Calculated properties

formula; system; theory; remark; result
ML GaSe in contact with Al(110); -; r2SCAN+rVV10; -; "unrelaxed work of separation W_sep 0.324 J/m^2; interface distance d 3.036 Å; contact work function 4.041 eV; vacuum-level shift ΔE_vac upon sheet adsorption -0.063 eV"
rhombohedral SbI3(0001) deposited on monoclinic LuNbO4(22-1); -; r2SCAN+rVV10; -; "work per unit area to separate the interface into two free surfaces 0.48 J/m^2; d_min (film–substrate) 1.95 Å; dipole-induced potential shift at the interface 0.21 eV"
wurtzite-stannite Cu2HgSiS4(110)/cuprite Cu2O(111) stack; -; r2SCAN+rVV10 with HSE06 band edges; -; "hole barrier from the film into the substrate -0.18 eV; electron barrier from the substrate into the film -0.49 eV"
tetragonal WSi2(101) deposited on half-Heusler ZrCoBi(110); -; r2SCAN+rVV10; -; "d_min (film–substrate) 2.20 Å; dipole-induced potential shift at the interface 1.23 eV"
rhombohedral BiAlO3(11-20)/tetragonal MgF2(100) stack; -; r2SCAN+rVV10 with HSE06 band edges; -; hole barrier from the film into the substrate 3.38 eV
AlTc on amorphous ZrO2; -; r2SCAN with HSE06 band edges; "a learned potential made the glass; doubtful"; Φ_Bp 3.981 eV
interfacial O interstitial in C54-TiSi2(010) on Si(001); 1.35 × 10¹⁴ atoms per square centimeter; r2SCAN; "an idealized interface; this method failed its lab check"; "barrier height for electrons (Φ_B,n) 0.26 eV; φ_B,p 0.52 eV"
Te_Ge or Te_Si substitutional defect at the PtSi(110)/Si0.5Ge0.5(111) interface; 1.25 × 10¹⁴ atoms per square centimeter; HSE06; "a nearly equal site gives another shift; a lone dopant may differ; an idealized interface; the same calculation in r2SCAN failed its lab check"; "substitutional impurity energy on the germanium site in the bulk region of Si0.5Ge0.5, referenced to the principal interface site 2.03 eV; relative energy (substituting for Si in atomic layer 3 of Si0.5Ge0.5, vs. main interface site) 0.74 eV; relative energy when substituting for Ge in the first Si0.5Ge0.5 atomic layer (main interface site = 0) 0.00 eV; energy for Si-site substitution in the second PtSi atomic layer with respect to the main interfacial site 0.07 eV; substitutional impurity energy on the silicon site in the bulk region of PtSi, referenced to the principal interface site 2.61 eV"
Sn(100) on LaGaO3(120) (orthorhombic perovskite structure); -; r2SCAN+rVV10; this method failed a lab check: a work of adhesion's change between two substrates; "reversible work per unit area to separate the interface into two free surfaces 0.66 J/m^2; adhesion work (no more than twice the surface energy of the metal) 0.66 J/m^2; equilibrium contact angle 84 deg"
MoSTe on MoSe2; -; r2SCAN+rVV10 with HSE06 band edges; -; electron barrier from the bottom layer into the top layer 0.483 eV
tetragonal TiAl3(101) contact on cubic CdTe(110); -; r2SCAN+rVV10 with HSE06 band edges; this method failed a lab check: a barrier's change between two metals on one substrate; "Φ_Bn 0.04 eV; Φ_Bp 1.25 eV"
SiGe(110)–AuSn interface; -; r2SCAN; -; interfacial energy per unit area (γ_int) 0.66 J/m^2
β-AlxIn1−xGaO3 (x = 0.75)–β-(AlxGa1−x)2O3 (x = 0.125) heterointerface (substrate: β-Al0.25In0.25Ga1.5O3(−201)); -; a dielectric-dependent hybrid with spin–orbit coupling; -; "electron barrier from the first layer into the second layer -0.407 eV; calculated energy gap of the first layer 5.392 eV; calculated energy gap of the second layer 5.054 eV"
cubic La2O3(110) deposited on face-centered cubic Pt(110); -; r2SCAN+rVV10; this method missed its lab check; high-frequency relative permittivity ε_∞ of the film normal to the interface 4.03
B2 SmRh(110) deposited on cubic BAs(110); -; r2SCAN+rVV10; -; "d_min (film–substrate) 2.31 Å; dipole-induced potential shift at the interface -1.16 eV"
C2/c Bi2Ti4O11(100) on P-3m1 Ge2Sb2Te5(0001); -; r2SCAN+rVV10 with HSE06 band edges; -; "hole barrier from the film into the substrate -2.24 eV; electron barrier from the substrate into the film 0.99 eV"